Calculated properties

Crystal, Case, Functional, Result
gaseous TeF2, name: tellurium difluoride, ωB97M-V//ωB97X-D3(BJ), Te 5p AO contribution to the ionized MO (vertical ionization) 86 %; F 2p AO contribution to the ionized MO (vertical ionization) 12 %; root-mean-square radius of the orbital emptied on vertical ionisation 1.6 Å
gaseous TeCl(OMe), name: chloro(methoxo)tellurium, ωB97M-V//ωB97X-D3(BJ), Te 5p AO contribution to the ionized MO (vertical ionization) 82 %; Cl 3p AO contribution to the ionized MO (vertical ionization) 11 %; O 2p AO contribution to the ionized MO (vertical ionization) 4 %; root-mean-square radius of the orbital emptied on vertical ionisation 1.7 Å
gaseous Te(NMe2)(OH), name: (dimethylamido)(hydroxo)tellurium, ωB97M-V//ωB97X-D3(BJ), Te 5p AO contribution to the ionized MO (vertical ionization) 92 %; O 2p AO contribution to the ionized MO (vertical ionization) 4 %; root-mean-square radius of the orbital emptied on vertical ionisation 1.6 Å
gaseous Te(SH), name: (sulfanyl)tellurium, ωB97M-V//ωB97X-D3(BJ), Te 5p AO contribution to the ionized MO (vertical ionization) 95 %; root-mean-square radius of the orbital emptied on vertical ionisation 1.6 Å
gaseous Te(NCO)2, name: bis(isocyanato)tellurium, ωB97M-V//ωB97X-D3(BJ), Te 5p AO contribution to the ionized MO (vertical ionization) 82 %; N 2p AO contribution to the ionized MO (vertical ionization) 11 %; root-mean-square radius of the orbital emptied on vertical ionisation 1.8 Å
gaseous TeH(SiH3), name: hydrido(silyl)tellurium, ωB97M-V//ωB97X-D3(BJ), Te 5p AO contribution to the ionized MO (vertical ionization) 94 %; H 1s AO contribution to the ionized MO (vertical ionization) 5 %; root-mean-square radius of the orbital emptied on vertical ionisation 1.7 Å
gaseous TeH(OEt), name: ethoxohydridotellurium, ωB97M-V//ωB97X-D3(BJ), Te 5p AO contribution to the ionized MO (vertical ionization) 92 %; O 2p AO contribution to the ionized MO (vertical ionization) 5 %; root-mean-square radius of the orbital emptied on vertical ionisation 1.6 Å
gaseous Te(SH)2, name: bis(sulfanyl)tellurium, ωB97M-V//ωB97X-D3(BJ), Te 5p AO contribution to the ionized MO (vertical ionization) 90 %; H 1s AO contribution to the ionized MO (vertical ionization) 4 %; root-mean-square radius of the orbital emptied on vertical ionisation 1.7 Å